Simulation summary

According to r²SCAN, the magnesium zinc telluride MgZn7Te8 (I-42m, #121) has a CBM effective mass of 0.12 m_0.
According to r²SCAN, AgGaOS (P21/c) has a CBM effective mass of 0.31 m_0.